Computed values

At the r²SCAN+rVV10 level, the reaction Zr(OCH3)2* + F* + CH3OH(g) → Zr(OCH3)3* + HF(g) at a top Zr atom (originally bonded to already come out onto the surface, 6.4 Å from its site, and has 6 F) on fluorinated monoclinic ZrO2(-111), with 18.0 F per nm² (in a rebuilt form of the surface, 1.33 nm² cell) (remark: not checked against measurements; includes a rearrangement of the surface; the surface has many rebuilt forms, and lower ones may exist; the surface is metastable, as it has a lower form) shows a reaction energy of the ligand's uptake of 0.26 eV. According to r²SCAN+rVV10, Fe-substituted polar orthorhombic Hf0.5Zr0.5O2 with Fe on 18.8% of cation sites and 4.69% of the O sites vacant to compensate it (at zero stress, single quasirandom Hf13Zr13Fe6O61 supercell without domain walls, tensor axes: 1 long axis, 3 along P (P = 0 in fluorite)) (remark: not checked against measurements; an electronic state is unsure) has a C44 of 69 GPa, a C55 of 69 GPa and a C66 of 95 GPa. At the r²SCAN level, the hcp Ru(0001) / fcc Ir(111) junction (the lowest in energy of 3 small samples, listed from the bottom up, strained by up to 0.3%, close-packed rows parallel, with about 25% of the atoms exchanged at random between the two interfacial planes) (remark: the mixing is imposed, and needn't be stable) shows a closest Ru–Ir contact between the ruthenium below and the iridium above of 2.64 Å. At the r²SCAN level, F migration by the interstitial mechanism in AuAl2 in Fm-3m (at the highest saddle for diffusion in three dimensions, F next to 3 Al) shows a closest F-Al contact of 1.87 Å, a d(F–nearest ideal Al site) of 1.93 Å and a fluorine hopping distance of 1.91 Å. According to HSE06 on r²SCAN geometries, an In atom (bonded to 5 O; to 6 O without the defect; 2.36 Å from the defect) at an O vacancy (charge +2; the missing O was bonded to 3 In; nearest metals In at 2.2 Å, In at 2.4 Å, In at 2.6 Å, In at 3.2 Å and In at 3.6 Å) in am-In2O3 (remark: such values missed their lab check, which had only other elements; a learned potential made the glass) has a QCC C_Q for In-115 of -249 MHz. At the optB88-vdW//rev-vdW-DF2 level, adsorbed CH3NCH on the Al-terminated γ-TiAl(110) surface (remark: the same calculation in rev-vdW-DF2 missed its lab check) shows an E_form (ref. CH4(g), NH3(g), H2(g)) of 1.62 eV. According to ωB97M-V//ωB97X-D3(BJ), the gas-phase dissociation Mo(iPr)Cl5 → MoCl5 + iPr (remark: not checked against measurements) has a bond dissociation energy at 0 K of 0.45 eV. According to ωB97M-V//r²SCAN+rVV10, the reaction Mo(CO)6 → Mo(CO)5* + CO (neutral ligand's displacement) on hydroxylated monoclinic HfO2(-111) surface with terminal and bridging OH densities of 2.3 and 2.3 nm⁻², respectively (cell cross-section 1.31 nm² parallel to the surface) (remark: not checked against measurements; a more strongly bound state lies off this path; the barrier may be largely the molecule's release from another site) has an activation barrier from the adsorbed state of 1.24 eV and an energetic span of the reaction path, desorption included (largest rise from any state to a later one) of 1.24 eV.